Calculated properties

* InF3 (01-12) surface, ligand transfer F* + BCl3 → Cl* + BFCl2, which hands Cl to a top In atom (originally bonded to 6 F), 1.17 nm² supercell: ωB97M-V//r²SCAN+rVV10 (remark: r2SCAN+rVV10 missed its lab check on barriers; a lower path may exist; a more strongly bound state lies off this path; the saddle may be that of another motion) overall barrier including desorption (largest rise from any state to a later one) 0.31 eV
* amorphous-phase InGaZnO4, In atom (with a share of the trapped electrons; neighbours O at 2.06, 2.20 and 2.30 Å; nearest metal Zn at 2.64 Å; 3.51 Å from the defect) at interstitial H (charge -1; as a hydroxyl; nearest metals Ga at 2.6 Å, Ga at 2.7 Å, In at 2.9 Å, Ga at 3.0 Å and Ga at 3.4 Å): HSE06 ΔSCF on r²SCAN geometries (remark: not checked against measurements; a learned potential made the glass; metals trap two of the electrons, and in HSE06 such forms are almost never as stable as charge +1; includes a lasting rearrangement of the glass; without the cell's charged background, about 0.2 eV higher per unit of positive charge) In 3d core-level shift (CLS) from the mean In binding energy in the pristine film -0.22 eV